Al2Ag2MgLa (P-3m1, no. 164) by r²SCAN → absorption of a small sphere in water (400 to 700 nm) 18 μm²/μm³, absorption of a small sphere in water (700 to 1350 nm) 6.8 μm²/μm³
Rh4CuAl3 (Pmmm) by r²SCAN → absorption of a small sphere in water (400 to 700 nm) 17 μm²/μm³, absorption of a small sphere in water (700 to 1350 nm) 5.5 μm²/μm³
GdB4 (P4/mbm, no. 127) by r²SCAN → absorption of a small sphere in water (400 to 700 nm) 18 μm²/μm³, absorption of a small sphere in water (700 to 1350 nm) 8.9 μm²/μm³
Pt3PdCa2As4 (P-4m2, no. 115) by r²SCAN → absorption of a small sphere in water (400 to 700 nm) 25 μm²/μm³, absorption of a small sphere in water (700 to 1350 nm) 5.3 μm²/μm³
BaNi2Sb2 (P21/m) by r²SCAN → absorption of a small sphere in water (400 to 700 nm) 19 μm²/μm³, absorption of a small sphere in water (700 to 1350 nm) 10 μm²/μm³
TaHfC2 (R-3m, no. 166) by r²SCAN → absorption of a small sphere in water (400 to 700 nm) 17 μm²/μm³, absorption of a small sphere in water (700 to 1350 nm) 11 μm²/μm³
IrMgSc2 (P4/mmm, no. 123) by r²SCAN → absorption of a small sphere in water (400 to 700 nm) 22 μm²/μm³, absorption of a small sphere in water (700 to 1350 nm) 6.9 μm²/μm³
CuNi2Hf2 (P4/mbm, no. 127) by r²SCAN → absorption of a small sphere in water (400 to 700 nm) 15 μm²/μm³, absorption of a small sphere in water (700 to 1350 nm) 6.0 μm²/μm³
Pd3MgCa2Ge4 (P-4m2, no. 115) by r²SCAN → absorption of a small sphere in water (400 to 700 nm) 34 μm²/μm³, absorption of a small sphere in water (700 to 1350 nm) 4.6 μm²/μm³
ScB2C (Pbam) by r²SCAN → absorption of a small sphere in water (400 to 700 nm) 20 μm²/μm³, absorption of a small sphere in water (700 to 1350 nm) 9.2 μm²/μm³
ScTiFe2 (P4/mmm) by r²SCAN → absorption of a small sphere in water (400 to 700 nm) 15 μm²/μm³, absorption of a small sphere in water (700 to 1350 nm) 6.8 μm²/μm³
Ga3Pd4Si (R3, no. 146) by r²SCAN → absorption of a small sphere in water (400 to 700 nm) 13 μm²/μm³, absorption of a small sphere in water (700 to 1350 nm) 4.8 μm²/μm³
Ti2HfSe6 (P-31m, no. 162) by r2SCAN+rVV10 → absorption of a small sphere in water (400 to 700 nm) 15 μm²/μm³, absorption of a small sphere in water (700 to 1350 nm) 3.7 μm²/μm³
AuNbTa2 (Cmmm, no. 65) by r²SCAN → absorption of a small sphere in water (400 to 700 nm) 15 μm²/μm³, absorption of a small sphere in water (700 to 1350 nm) 3.5 μm²/μm³
PtNiFe2 (Pmmm, no. 47) by r²SCAN → absorption of a small sphere in water (400 to 700 nm) 12 μm²/μm³, absorption of a small sphere in water (700 to 1350 nm) 5.4 μm²/μm³
AuTi2B2 (Cmmm, no. 65) by r²SCAN → absorption of a small sphere in water (400 to 700 nm) 15 μm²/μm³, absorption of a small sphere in water (700 to 1350 nm) 6.3 μm²/μm³
Al4W3 (I4/mmm, no. 139) by r²SCAN → absorption of a small sphere in water (400 to 700 nm) 8.4 μm²/μm³, absorption of a small sphere in water (700 to 1350 nm) 7.0 μm²/μm³
Ca2CuZn3 (Fmmm) by r²SCAN → absorption of a small sphere in water (400 to 700 nm) 28 μm²/μm³, absorption of a small sphere in water (700 to 1350 nm) 4.7 μm²/μm³
Ru2NbSn (I4/mmm) by r²SCAN → absorption of a small sphere in water (400 to 700 nm) 4.8 μm²/μm³, absorption of a small sphere in water (700 to 1350 nm) 2.9 μm²/μm³
Ca2CuSn6 (Amm2) by r²SCAN → absorption of a small sphere in water (400 to 700 nm) 17 μm²/μm³, absorption of a small sphere in water (700 to 1350 nm) 3.4 μm²/μm³
AlNiLa (P2_1/c, no. 14) by r²SCAN → absorption of a small sphere in water (400 to 700 nm) 14 μm²/μm³, absorption of a small sphere in water (700 to 1350 nm) 5.8 μm²/μm³
Sr3Ge5 (P-62m) by r²SCAN → absorption of a small sphere in water (400 to 700 nm) 12 μm²/μm³, absorption of a small sphere in water (700 to 1350 nm) 7.6 μm²/μm³
Pd4La2AsP3 (P-4m2, no. 115) by r²SCAN → absorption of a small sphere in water (400 to 700 nm) 17 μm²/μm³, absorption of a small sphere in water (700 to 1350 nm) 8.4 μm²/μm³
AuPd3Zr2 (P4mm, no. 99) by r²SCAN → absorption of a small sphere in water (400 to 700 nm) 9.3 μm²/μm³, absorption of a small sphere in water (700 to 1350 nm) 8.3 μm²/μm³